* Ru (space group P63/mmc), loosely packed step along the [1-100] direction on the (0001) facet, not reconstructed, height of one monolayer: LDA on rescaled PBEsol geometries (remark: the same calculation in r2SCAN+rVV10 missed its lab check) step formation energy β per unit length extrapolated to infinite terrace width from 4.0–9.4 Å wide terraces 271.4 meV/Å
* TiN (space group Fm-3m), [010]-oriented step edge on the (100) face, not reconstructed, height of one monolayer: GGA-PBEsol (remark: the same calculation in r2SCAN+rVV10 missed its lab check) step formation energy β per unit length extrapolated to infinite terrace width from 4.2–12.6 Å wide terraces 233.3 meV/Å